| Crystal | Symmetry | Case | Theory | Result |
|---|---|---|---|---|
| MnP-type PdGe | Pnma | (100) surface, 8.6 Å film | PBEsol | DOS near E_F (about ±0.2 eV) 0.379 states/eV per atom |
| WMoGeSi3 | Amm2 | (010) surface, 9.1 Å film | RPBE | DOS near E_F (about ±0.2 eV) 0.456 states/eV per atom |
| 2H-VS2 | - | ultrathin sheet, 1-layer-thick film | LDA | DOS near E_F (about ±0.2 eV) 0.918 states/eV per atom; largest single-site spin moment (m_max) 0.001 μ_B |
| Cu3Au-type TaIr3 | - | - | WC | DOS near E_F (about ±0.2 eV) 0.377 states/eV per atom; average v_F 5.904 10⁵ m/s |
| B2 NiMn | Pm-3m | (110) surface, 8.1 Å film | PBEsol | DOS near E_F (about ±0.2 eV) 0.622 states/eV per atom; spin polarisation of the electronic states near the Fermi level -22.38 %; largest single-site spin moment (m_max) 3.511 μ_B |
| WMoSi4 (0 1 0) surface | Cmmm, No. 65 | 15.6 Å thick film | BLYP | DOS near E_F (about ±0.2 eV) 0.275 states/eV per atom |
| PdNiInSb | Pmn21 | (100) surface, 7.3 Å film | LDA | DOS near E_F (about ±0.2 eV) 0.442 states/eV per atom |
| FeB-type LaSi | Pnma | (010) surface, 7.9 Å film | PBE+D3(BJ) | DOS near E_F (about ±0.2 eV) 0.763 states/eV per atom |